DFT results

crystal & symmetry & method & result \\
\hline
SrCa2SnTe4 & P2/m & r2SCAN+rVV10 & tellurium 5p band centre (filled states only, valence band top at zero) -1.78 eV \\
Al$_{2}$Rb$_{2}$P$_{2}$O & C2/m, no. 12 & r2SCAN meta-GGA & nearest-neighbour Al–O distance 1.76 angstrom; nearest-neighbour Al–P distance 2.41 angstrom; nearest-neighbour Rb–O distance 3.17 angstrom \\
SnSc$_{4}$S$_{2}$ & Cmcm, no. 63 & r2SCAN meta-GGA & unscreened Drude plasma energy 2.72 eV; minimum unscreened plasma energy over polarizations 2.08 eV; lowest bulk plasmon energy 16.80 eV; solar absorptance of an opaque sample 50 %; visible light transmittance of a 10 nm film 38 %; bandwidth of hyperbolic dispersion 0.00 eV \\
PdNiBa$_{6}$ & P$\bar{3}$1c, no. 163 & r2SCAN meta-GGA & cell volume per atom 49 A^3/atom \\